Computed values

crystal  space group  system  theory  remark  result
aqueous Si(OSiH3)(OH)F-OSiH3 + H2PO4⁻ reaction (Si–O cleavage, SiO2 cluster model)  -  with 3 extra explicit water molecules and 1 M etchant, via an associative route other than the lowest route identified  r2SCAN-D4/SMD//B3LYP-D4  this method missed its lab check  Gibbs energy barrier at 25 °C (largest rise from the reactants or any minimum reached first) 50.7 kJ/mol
amorphous oxide with a metal composition of In:Ga:Zn = 2:3:1  -  In atom (neighbours O at 2.04, 2.07, 2.09, 2.09 and 2.32 Å; nearest metal Zn at 3.06 Å), defect-free, melt-quenched sample 4  r²SCAN  not checked against measurements; a learned potential made the glass  initial-state In 1s binding-energy shift (relative to its element's mean in the defect-free film) -0.30 eV
a-GaZnO (Ga:Zn = 2:1)  -  O atom (bonded to 1 Ga and 2 Zn; 3.10 Å from the defect) at interstitial H (charge -1; as H on metal; nearest metals Ga at 1.6 Å, Zn at 2.1 Å, Zn at 2.8 Å, Ga at 2.9 Å and Zn at 3.5 Å)  HSE06 on r2SCAN geometries  such values missed their lab check; a learned potential made the glass; usually not the lowest form at this charge; includes a lasting rearrangement of the glass  quadrupole coupling C_Q of ¹⁷O 5.91 MHz
amorphous oxide with a metal composition of In:Ga:Zn = 3:2:1  -  O atom (bonded to 2 In and 1 Zn; 2.82 Å from the defect) at an O vacancy (charge 0; the missing O was bonded to 1 In, 1 Ga and 1 Zn; nearest metals Zn at 1.5 Å, Ga at 1.7 Å, In at 2.5 Å, In at 3.1 Å and Ga at 3.4 Å)  r²SCAN  such values missed their lab check; a learned potential made the glass  quadrupole coupling C_Q of ¹⁷O 4.06 MHz; field-gradient asymmetry η 0.79
amorphous oxide with a metal composition of In:Ga:Zn = 1:3:2  -  Ga atom (bonded to 4 O; 3.68 Å from the defect) at interstitial H (charge -1; as H on metal; nearest metals Zn at 1.7 Å, Zn at 1.7 Å, Ga at 2.6 Å, Ga at 3.0 Å and Zn at 3.6 Å)  r²SCAN  not checked against measurements; a learned potential made the glass; usually not the lowest form at this charge; without the cell's charged background, about 0.2 eV higher per unit of positive charge; with the core hole its sign may differ  initial-state Ga 1s binding-energy shift (relative to its element's mean in the defect-free film) 0.04 eV; initial-state Ga 1s binding-energy shift (relative to the same atom without the defect) 0.04 eV
α-cristobalite SiO2(101) with 4.9 single silanols per nm²  -  reaction O-ZrI3* + NH3 → O-ZrI2(NH2)* + HI (co-reactant's ligand exchange; following O-H* + ZrI4 → O-ZrI3* + HI; the grafted Zr is bonded to one O and one OH of the surface), 1.63 nm² cell  rev-vdW-DF2//r2SCAN+rVV10  r2SCAN+rVV10 missed its lab check on barriers  activation barrier (from the adsorbed state) 1.73 eV; transition-state energy (relative to the separated reactants) 0.62 eV; reverse barrier (from the adsorbed products) 0.29 eV; overall barrier (largest rise from any state to a later one, desorption included) 2.00 eV
elementary step CH3N(CH3)CH2CH(O)N(CH3)CH3* + * → CH3N(CH3)CH(O)CHN(CH3)CH3* + H* on Co(0001)  -  -  harmonic transition-state theory on rev-vdW-DF2  this method missed its lab check on barriers  log10 of the forward rate constant in s⁻¹ (200 °C) 2.1; log10 of the forward rate constant in s⁻¹ (300 °C) 3.8; log10 of the forward rate constant in s⁻¹ (400 °C) 5.0; log10 of the backward rate constant in s⁻¹ (300 °C, per site at unit coverages) 5.4
theta-Al2O3  -  pair made of Hf incorporated on the Al sublattice and an Al vacancy, charge 0, spin 1, on the Al site with 4 O at a mean 1.77 Å and the Al site with 4 O at a mean 1.77 Å, about Cs symmetry, nucleus: Al with 4 O at 1.75 to 1.79 Å, 3.19 Å from the atom with the most spin, mean of 2 alike  HSE06  the ground state is unsure; the isotropic part lacks core polarization  isotropic ²⁷Al hyperfine coupling a -1.76 MHz; axial ²⁷Al hyperfine coupling b (A∥ = a + 2b) 0.31 MHz
supported Ru cluster (3 atoms) on clean TiO2(110) in the rutile structure  -  minimum-energy configuration found, non-reacted with the surface  r2SCAN+rVV10  this method missed its lab check; the intact adatom is only metastable; depends on the slab's thickness  binding energy per atom against isolated adatoms (positive if bound) 1.27 eV; energy to detach one atom as an isolated adatom 1.84 eV
a-GaZnO (Ga:Zn = 5:1)  -  O atom (neighbours Ga at 1.80 Å (which has 4 O), Ga at 1.87 Å (4 O), Ga at 2.17 Å (5 O)), defect-free, melt-quenched sample 5, broadened by 1 eV, energy scale aligned to the experimental peak of ZnO  r2SCAN with half a core hole  such values missed their lab check; a learned potential made the glass  onset of the O K-edge absorption (where the cross-section reaches 0.25 Mb) 532.57 eV; centroid of the O K-edge absorption (over 528 to 548 eV) 539.28 eV; peak energy of the O K-edge absorption (1st of 4 peaks) 534.6 eV; peak energy of the O K-edge absorption (2nd of 4 peaks) 536.9 eV; peak energy of the O K-edge absorption (3rd of 4 peaks) 538.7 eV; peak energy of the O K-edge absorption (4th of 4 peaks) 545.4 eV
gaseous Pt(OH)(acac)  -  name: (acetylacetonato)(hydroxo)platinum  ωB97M-V//ωB97X-D3(BJ)  not checked against measurements  vertical ionization energy 8.30 eV; adiabatic ionization energy 7.87 eV; vertical electron affinity 0.94 eV; adiabatic electron affinity 1.61 eV; anion vertical detachment energy 2.26 eV
antipolar orthorhombic (Pbca) HfO2 doped with 12.5 cat.% Ti  -  epitaxially strained to the (001) plane of the polar phase at 0% biaxial strain, in its own lowest-energy orientation, single Hf28Ti4O64 SQS  HSE06 on r2SCAN+rVV10 geometries  not checked against measurements  highest filled level relative to the polar Pca21 film's (aligned at the anions) -0.10 eV; lowest empty level relative to the polar Pca21 film's (aligned at the anions) -0.11 eV
Ge(110) surface with its remaining dangling bonds terminated by H  -  reaction GeCl2(g) → GeCl2* (addition to dangling bonds; the Ge atom bridges the two sites) at two bonded surface atoms (bare Ge and bare Ge), surface cell area 1.36 nm²  HSE06-D3(BJ)//r2SCAN+rVV10  not checked against measurements; one of the step's bonds has already formed  adsorption energy before reaction (negative if bound) -1.02 eV
CH3C(CH2)NH2 surface species on NiSi(010) with Ni and Si in the outermost layer (axis lengths b < a < c)  -  -  r2SCAN+rVV10//rev-vdW-DF2  the same calculation in rev-vdW-DF2 missed its lab check on binding energies  harmonic free energy of adsorption at 10 Pa (200 °C) -1.31 eV; harmonic free energy of adsorption at 10 Pa (300 °C) -1.01 eV; harmonic free energy of adsorption at 10 Pa (400 °C) -0.70 eV
m-HfO2  -  vanadium incorporated on the Hf sublattice, charge +2, spin 1/2, about C1 symmetry, nucleus: Hf with 7 O at 2.01 to 2.29 Å, 2.14 Å from the atom with the most spin  HSE06  hardly checked against measurements for such a metal; a lower, rearranged state exists; the isotropic part lacks core polarization  isotropic ¹⁷⁷Hf hyperfine coupling a -18.2 MHz; axial ¹⁷⁷Hf hyperfine coupling b (A∥ = a + 2b) -0.73 MHz
orthorhombic SrBi2Ta2O9  Cmc2_1  Li incorporated on the Sr sublattice  DD-RSH-CAM  a charge may not be stable; this method missed its lab check on levels  emission width at 300 K (electron capture at charge 0) 0.75 eV
one fluorine atom on free-standing monolayer hexagonal BN with a four-atom pore made by removing one B and its three neighbours  -  -  RPBE-D3(0) on r2SCAN+rVV10 geometries  barely checked against measurements  binding energy (at its deepest site, against the free atom, positive if bound) 3.76 eV; energy relative to ½ F2 (at its deepest site) -2.78 eV; energy relative to an adatom on the pristine sheet (at its deepest site) -1.96 eV
amorphous oxide with a metal composition of In:Ga:Zn = 5:1:6  -  O atom (bonded to 1 Ga and 3 Zn at 1.89 to 2.12 Å), defect-free, melt-quenched sample 6  r2SCAN with semicore states  such values missed their lab check; a learned potential made the glass  quadrupole coupling C_Q of ¹⁷O -2.20 MHz
polar orthorhombic Hf0.5Zr0.5O2 (space group 29) with cation-site Ho at 12.5% and compensating O vacancies on 3.12% of the O sublattice  -  zero stress, single Hf14Zr14Ho4O62 SQS, lowest-energy unconstrained switching path found, 32 f.u. reversed  HSE06 on r2SCAN+rVV10 geometries  not checked against measurements  switching barrier 73.7 meV per formula unit
protolytic elimination of HF from SiF4 + HN(CH3)2 to form SiF3N(CH3)2 in the gas phase  -  -  transition-state theory with Eckart tunneling on r2SCAN-D4//ωB97X-D3(BJ)  the same calculation in ωB97M-V missed its lab check on rates  log10 of the rate constant in cm³ molecule⁻¹ s⁻¹ (100 °C, high-pressure limit) -25.0; log10 of the rate constant in cm³ molecule⁻¹ s⁻¹ (200 °C, high-pressure limit) -22.7; log10 of the rate constant in cm³ molecule⁻¹ s⁻¹ (300 °C, high-pressure limit) -21.1; log10 of the rate constant in cm³ molecule⁻¹ s⁻¹ (400 °C, high-pressure limit) -20.0
AbC AbC-stacked SnSSe/SnSe2 heterobilayer with SnSSe on top, ordered S-Sn-Se from the bottom  -  stacking notation starts at the bottom, capitals mark anions, common in-plane lattice imposed on the layers  optB86b-vdW  not checked against measurements; sensitive to the choice of valence shells  interlayer spacing between the facing atomic planes 2.865 Å
a-GaZnO (Ga:Zn = 1:1)  -  O atom (bonded to 1 Ga and 2 Zn; 3.12 Å from the defect) at an O vacancy (charge 0; the missing O was bonded to 3 Ga; nearest metals Ga at 1.5 Å, Ga at 1.9 Å, Ga at 2.1 Å, Zn at 3.2 Å and Zn at 3.6 Å)  r²SCAN  such values missed their lab check; a learned potential made the glass; includes a lasting rearrangement of the glass  quadrupole coupling C_Q of ¹⁷O 4.55 MHz; field-gradient asymmetry η 0.50
hexagonal Hf  P6_3/mmc  C in an interstitial position, ground-state site, C–Hf coordination number 6, carbon uptake from CH4 with H2 evolution  r²SCAN  this method missed its lab check on heats of solution  solution energy (without zero-point energy) -0.81 eV; solution energy (with zero-point energy) -1.37 eV
Al2SiO5 (amorphous)  -  one Ne atom, at one cell's bottleneck, in a ring of 4 Al, 2 Si and 6 O atoms, centred 1.86 Å from the nearest atom of the undisturbed glass, closest contact Ne to O 2.25 Å  r2SCAN on r2SCAN+rVV10 geometries  not checked against measurements; a learned potential made the glass  barrier to permeation (highest point of the easiest path through the glass, relative to the free gas) 1.74 eV; barrier to diffusion (highest point of the easiest path through the glass, relative to the lowest site) 1.73 eV